{"formula": "a-SiO₂ with a free-OH surface coverage of 1.4 groups/nm²", "case": "etch step (*O)2SiF2 + HF(g) → (*O)SiF3 + *OH (HF breaking the Si-O back bond, with a neighbouring group of the surface as the proton's relay; once the site has reacted with 1 HF), 1.45 nm² slab cell, reaction at the Si with starting bonds of 1.58 and 1.58 Å to F and 1.59 and 1.60 Å to O, of which the 1.60 Å one is cleaved", "xc": "r2SCAN+rVV10", "remark": "this method missed its lab check on barriers; one patch of a glass that a learned potential made; one site of one small amorphous model; other bonds change too; the surface is metastable, as it has a lower form", "activation energy Ea with respect to the adsorbed reactant state [eV]": 1.35, "TS energy relative to isolated reactants [eV]": 0.89, "overall forward barrier (maximum energy rise between any two states in reaction order) [eV]": 1.35}